Formula; Symmetry; System; Functional; Remark; Result
hexagonal LaCuSi (lanthanum copper silicide); P6₃/mmc, #194; -; WC; -; computed band gap 0.00 eV
orthorhombic ScGaAl₂N₄ (scandium gallium aluminum nitride); Cmmm, #65; -1% biaxial strain in the (100) plane; r2SCAN; without LO-TO splitting; maximum zone-center phonon frequency (no LO-TO splitting) 780 cm-1